{"compound": "Pt3Cu2(110)", "space_group": "P4/m, #83", "system": "film thickness 12.9 Å", "method": "r²SCAN", "⟨dNN⟩ [Å]": 2.606, "distance between the top and bottom atomic planes of the slab [Å]": 11.85, "minimum atomic pair distance r_min [Å]": 2.506}
{"compound": "Pt4B(0001)", "space_group": "R-3m, #166", "system": "film thickness 15.8 Å", "method": "r²SCAN", "⟨dNN⟩ [Å]": 2.280, "distance between the top and bottom atomic planes of the slab [Å]": 13.55, "minimum atomic pair distance r_min [Å]": 2.146}